{"formula": "Sb4Te2S", "sg": "R-3m, rhombohedral", "xc": "rev-vdW-DF2", "density [g/cm³]": 6.08, "energy above competing phases [meV/atom]": 11, "states at Fermi level [per eV per atom]": 0.02}
{"formula": "CoIBr", "sg": "Cc, monoclinic", "xc": "r2SCAN+U", "density [g/cm³]": 4.18, "energy above competing phases [meV/atom]": 4}
{"formula": "TeSe2", "sg": "P-3m1, trigonal", "xc": "r2SCAN+rVV10", "density [g/cm³]": 5.76, "energy above competing phases [meV/atom]": 12, "cohesive energy [eV/atom]": 2.64}
{"formula": "Ge3WN6", "sg": "P2_1, monoclinic", "xc": "r²SCAN", "density [g/cm³]": 5.67, "energy above competing phases [meV/atom]": 189, "cohesive energy [eV/atom]": 4.90}
{"formula": "Tm5OsTe4", "sg": "C2/m, monoclinic", "xc": "r2SCAN+rVV10", "density [g/cm³]": 9.32, "energy above competing phases [meV/atom]": 11, "states at Fermi level [per eV per atom]": 0.60}
{"formula": "ZnGa2As2", "sg": "Pmm2, orthorhombic", "xc": "r2SCAN+rVV10", "density [g/cm³]": 5.58, "energy above competing phases [meV/atom]": 88, "cohesive energy [eV/atom]": 3.04, "states at Fermi level [per eV per atom]": 0.12}
{"formula": "IrAg", "sg": "P2/m, monoclinic", "case": "treated as non-magnetic", "xc": "r²SCAN", "density [g/cm³]": 15.91, "cohesive energy [eV/atom]": 4.93, "states at Fermi level [per eV per atom]": 0.585}
{"formula": "YCo3Ti2N4", "sg": "C2/m, monoclinic", "xc": "r²SCAN", "density [g/cm³]": 6.26, "energy above competing phases [meV/atom]": 116, "cohesive energy [eV/atom]": 5.77, "states at Fermi level [per eV per atom]": 0.28}
{"formula": "YNb3C3", "sg": "Cm, monoclinic", "xc": "PBEsol", "density [g/cm³]": 7.07, "states at Fermi level [per eV per atom]": 0.26}
{"formula": "HgZn2O3", "sg": "C2/c, monoclinic", "xc": "r²SCAN", "density [g/cm³]": 7.57, "energy above competing phases [meV/atom]": 43, "cohesive energy [eV/atom]": 3.17}
{"formula": "Fe4Be21B3", "sg": "R-3m, rhombohedral", "xc": "r²SCAN", "density [g/cm³]": 3.41, "energy above competing phases [meV/atom]": 27, "cohesive energy [eV/atom]": 4.27, "states at Fermi level [per eV per atom]": 0.14}
{"formula": "Sr3(O3)(O2)2", "sg": "C2, monoclinic", "xc": "r²SCAN", "density [g/cm³]": 4.30, "energy above competing phases [meV/atom]": 71, "cohesive energy [eV/atom]": 4.35}
{"formula": "ZnScO2", "sg": "Pc, monoclinic", "xc": "r²SCAN", "density [g/cm³]": 4.72, "cohesive energy [eV/atom]": 5.53, "states at Fermi level [per eV per atom]": 0.053}
{"formula": "MnN (manganese mononitride)", "sg": "F-43m, cubic", "xc": "r²SCAN", "density [g/cm³]": 5.22, "energy above competing phases [meV/atom]": 149, "cohesive energy [eV/atom]": 4.45, "states at Fermi level [per eV per atom]": 0.69}
{"formula": "InAl3O6", "sg": "R32", "xc": "r²SCAN", "density [g/cm³]": 5.08, "energy above competing phases [meV/atom]": 104, "cohesive energy [eV/atom]": 5.86}
{"formula": "NpPd2Sb", "sg": "P2_1/c, monoclinic", "xc": "r2SCAN+rVV10", "density [g/cm³]": 11.32, "energy above competing phases [meV/atom]": 48, "cohesive energy [eV/atom]": 4.88, "states at Fermi level [per eV per atom]": 0.18}